We ran r2SCAN+U on triclinic Sr4Ca3HgCo4(PO4)8 [P1] and found that its computed energy gap including spin-orbit interaction is 3.07 eV.

When a (210)-oriented surface of orthorhombic ZnBeO2 [Pna21] is calculated with r2SCAN, the surface formation energy is 1.28 J/m^2.

When monoclinic LiBa2Fe2N3 [C2/c] is calculated with r2SCAN, the ΔH_f is -0.66 eV atom⁻¹.

We ran r2SCAN+rVV10 on monoclinic Ag3Sb4Te8 [C2/m] and found that its net magnetization is 0.00 μB per atom.

When trigonal zinc tetracyanidoborate [P-3m1] is calculated with r2SCAN+rVV10, the mean atomic volume is 14.9 Å3/atom.

We ran r2SCAN+rVV10 on Co at an interstitial site in cubic ordered Cd0.875Zn0.125Te [F-43m] (remark: with one Cd atom pushed out of its site, may include the filling of a band, with the framework broken) and found that its interstitial cobalt binding energy is -2.66 eV.

When the (110) surface of B2 CoAl [Pm-3m] is calculated with r2SCAN (remark: on (110), next to Al and Co), the E_ads(dissociated CH4, adjacent fragments, r2SCAN) is -0.08 eV.

When triclinic CuMg3V16O36 [P1] is calculated with r2SCAN+U, the net magnetization is 0.02 μB per atom.